When CdHg$_3$Te$_4$ (P-43m, #215) is calculated with PBEsol, the excess enthalpy over a mechanical mixture of F-43m CdTe and F-43m HgTe is 3.265 meV per atom.